compound & space group & case & theory & remark & result \\
\hline
pristine In$_{0.5}$Ga$_{0.5}$As(110) & - & F atom (in F3S, which has no bond to the surface; bonded to S; F-S 1.58 Å) of reacted SF6 (split into F3S (with no bond to the surface), F (on In), F (on As) and F (on Ga)), at a coverage of 0.69/nm² & r2SCAN on r2SCAN+rVV10 geometries & the alloy is an ordered stand-in; other products may be lower & ground-state QTAIM charge of F -0.66 e \\
(111)-oriented TiN with one NH on every N site of the next growth layer & - & F atom (bonded to Ti of the surface) of adsorbed atomic F, at a coverage of 1.08/nm² & r2SCAN on r2SCAN+rVV10 geometries & an idealized termination; a bond of the surface opens & ground-state QTAIM charge of F -0.68 e \\
an extra F atom in amorphous TaC & - & in one cell, at the most stable site, with nearby atoms Ta 2.12, Ta 2.15, Ta 2.63 Å away & DFT-r2SCAN & a most stable site has a host atom moved to another place, and a lower one may have been missed; a learned potential made the glass & F Bader charge -0.82 e; approximate partial atomic volume of fluorine 5.0 Å^3; largest shift in a host atom's position (one carbon atom) 1.83 Å \\
bare (010) β-Ga$_{2}$O$_{3}$ & - & F atom (bonded to Mo; F-Mo 1.81 Å; one of 2 alike) of intact adsorbed MoF6, at a coverage of 0.73/nm² & r2SCAN on r2SCAN+rVV10 geometries & the surface is metastable, as it has a lower form; partly dissociated, with a bond stretched by over 18%; at best metastable, as a reacted form is lower; a bond of the surface opens & ground-state QTAIM charge of F -0.51 e \\
amorphous InGaZnO4 with 6.9 OH per nm² & - & F atom (in F4HMoO; bonded to Mo; accepting an H bond from O; one of 4 alike) of the adsorbed product of the step O-MoF5* + H2O → O-MoF4(OH)* + HF (earlier: MoF6 binds at O-H and loses F as HF), coverage 0.86 per nm² & r2SCAN on r2SCAN+rVV10 geometries & one small patch, and a learned potential made the glass; the surface is metastable, as it has a lower form; the product may have lower forms & ground-state QTAIM charge of F -0.61 e; F Bader charge (core-hole state, incl. hole charge) 0.03 e; adsorbate's uptake of Bader electrons in response to core ionisation (overstates the charge transfer) 0.32; difference between the highest and lowest initial-state F 1s shifts of like atoms 0.27 eV \\
MoC & P-6m2 & F migration by the interstitial mechanism, on the way F takes a site of C and pushes that atom out, at the highest saddle for diffusion in three dimensions, F next to 4 Mo and 3 C, host C displaced off the lattice sites & DFT-r2SCAN & - & Bader charge on F -0.76 e; Bader atomic volume of fluorine 7.1 Å^3 \\
orthorhombic Hf$_{0.5}$Zr$_{0.5}$O$_{2}$ thin film between (111)-oriented TiN electrodes, with 5.6 additional oxygen atoms per square nanometer & - & added F atom (bonded to 5 Ti at 2.06 to 2.52 Å; 1.6 Å into the electrode from the electrode's outer plane that the polarization points towards) at interstitial F (1.6 Å into the electrode from the electrode's outer plane that the polarization points towards) in a stack & DFT-r2SCAN & one small model of the interface; the oxide has a head-to-head domain wall; includes a wider rearrangement of the stack; atoms move off their sites; the defect has rebonded away from its first site & ground-state QTAIM charge of F -0.87 e \\
pristine GaAs(110) & - & F atom (in F5W; bonded to W; F-W 1.87 Å) of the adsorbed product of the step WF6 → WF5* + F*, at a coverage of 0.74/nm² & r2SCAN on r2SCAN+rVV10 geometries & the product may have lower forms; less sure, as electrons probably drifted into a level that the hole pulls down & F Bader charge (core-hole state, incl. hole charge) 0.04 e; adsorbate's uptake of Bader electrons in response to core ionisation (overstates the charge transfer) 0.66 \\
alpha-alumina & - & complex of a F-for-O substitution and a C-for-O substitution, charge -3, atom: F with 2 Al at 1.78 to 1.89 Å and 2 O at 2.26 to 2.28 Å, part of the defect & DFT-r2SCAN & leaves out electrons in basins with no nucleus & F Bader charge q (ground state) -0.97 e \\
Ta$_{4}$N$_{3}$ & I4/mmm & F bound to the N vacancy, most stable N vacancy site, F with 5 Ta and 4 N neighbors & DFT-r2SCAN & - & Bader charge on F -0.86 e; Bader atomic volume of fluorine 8.3 Å^3 \\
hydroxylated m-ZrO$_{2}$(-111) at a bridging OH coverage of 4.5 nm⁻² & - & F atom (bonded to C; one of 2 alike) of intact adsorbed hexafluorobutadiene, at a coverage of 0.75/nm² & r2SCAN on r2SCAN+rVV10 geometries & - & ground-state QTAIM charge of F -0.66 e; F Bader charge (core-hole state, incl. hole charge) 0.07 e; adsorbate's uptake of Bader electrons in response to core ionisation (overstates the charge transfer) 0.17 \\
(0001) face of hexagonal-phase La$_{2}$O$_{3}$ after hydroxylation, with OH at an areal density of 10.0 nm⁻² & - & F atom (bonded to 3 La of the surface) of reacted ClF3 (split into ClF2 (on La) and F (on La)), at a coverage of 0.83/nm² & r2SCAN on r2SCAN+rVV10 geometries & one of several forms of this termination; the surface is metastable, as it has a lower form; other products may be lower & ground-state QTAIM charge of F -0.82 e \\